Simulation summary

Cu3Br2I (I4/mmm) / PBEsol / E_form -0.1 eV atom⁻¹
TiWCN (P3) / TPSS (remark: doubtful: it includes the strain energy of another functional's geometry) / E_form -0.6 eV atom⁻¹
NaBaZrBiO6 (P4/nmm) / MACE-MPA-0 (machine-learned potential) / E_form -2.3 eV atom⁻¹
LaCuO3 (R-3c) / PBEsol / E_form -2.1 eV atom⁻¹
FeAu2F8 (P21/c) / PBE+U / E_form -1.7 eV atom⁻¹
Bi2Te3-type In2Te3 / r²SCAN+D4 / E_form -0.4 eV atom⁻¹ [measured: In2Te3 (F-43m): formation enthalpy -47 kcal/mol (298 K)]
Sc2GaAlO6 (#8) / PBEsol / E_form -3.0 eV atom⁻¹
HMnSe2 (#63) / LDA / E_form -0.3 eV atom⁻¹